When the reaction OMe* + MoOCl4 → Cl* + MoOCl3(OMe) on (101) face of α-cristobalite (SiO$_2$) bearing 4.9 OCH$_3$ groups per square nanometer (1.63 nm² cell, gas at 10 Pa) is calculated with transition-state theory on rev-vdW-DF2//r2SCAN+rVV10 (remark: this method missed its lab check on sticking probabilities), the E$_a$(from adsorbed state, 250 °C) in the Arrhenius rate law is 1.24 eV, the log10[k(250 °C)/s⁻¹] for the adsorbed precursor state reacting is -0.1, the log10(k_−1/s⁻¹) for the reverse step at 250 °C is 1.7 and the log10 of the probability of reaction per gas-surface collision at 250 °C is -13.7.

We ran transition-state theory on rev-vdW-DF2//r2SCAN+rVV10 on the reaction N-H* + MoO2Cl2 → N-MoO2Cl* + HCl on aminated monoclinic HfO2(001), with 3.8 bridging NH2 and 3.8 bridging OH per nm² (1.06 nm² cell, gas at 10 Pa) (remark: this method missed its lab check on sticking probabilities; a higher saddle may lie on the way; the slab has a lower form) and found that its E$_a$(from adsorbed state, 250 °C) in the Arrhenius rate law is 0.96 eV, its log10[k(250 °C)/s⁻¹] for the adsorbed precursor state reacting is 3.3, its log10(k_−1/s⁻¹) for the reverse step at 250 °C is 8.8 and its log10 of the probability of reaction per gas-surface collision at 250 °C is -1.2.